Simulation summary

We ran DFT (LDA) on tetragonal Cd3S2Te in #119 and found that its computed band gap is 0.29 eV.

We ran DFT (PBEsol) on tetragonal ordered NaBr0.5Cl0.5 in #129 (periodic 2/2 multilayer) and found that its computed band gap is 4.36 eV.

We ran hybrid DFT (HSE06) on tetragonal Zr4NiSn in #97 and found that its computed band gap is 0.00 eV.

We ran hybrid DFT (HSE06) on monoclinic K2Li2Cd2Se3S in #5 and found that its computed band gap is 2.48 eV.

We ran hybrid DFT (HSE06) on orthorhombic K3AuO2 in #72 and found that its computed band gap is 3.41 eV.

We ran HSEsol on rhombohedral In5NP2As2 in #160 (at 4 GPa) and found that its computed band gap is 0.00 eV.

We ran TASK on orthorhombic BaCaCdO3 in #63 and found that its computed band gap is 3.45 eV.

When tetragonal CaZn4Si3 in #123 is calculated with hybrid DFT (HSE06), the computed band gap is 0.00 eV.

We ran PBEsol+DMFT on orthorhombic TiNbAl4 in #38 and found that its computed band gap is 0.00 eV.

We ran v2-sregTM on orthorhombic YGe3 in #63 ([010] axis strained uniaxially by +1%) and found that its computed band gap is 0.00 eV.

We ran evGW0@r²SCAN on NaLaHfO4 in P4/nmm (on the lattice of NaLaTiO4) and found that its computed band gap is 5.54 eV.

We ran hybrid DFT (HSE06) on hexagonal WV2B6 in #191 and found that its computed band gap is 0.00 eV.